According to HSE06 on r2SCAN geometries, an In atom (bonded to 5 O at 2.09 to 2.36 Å) in In-Ga-Zn oxide (amorphous, 3:1:2 metal atomic ratio) (no defects, quench #4) (remark: such values missed their lab check, which had only other elements; a learned potential made the glass) has a quadrupole coupling C_Q of ¹¹⁵In of -254 MHz.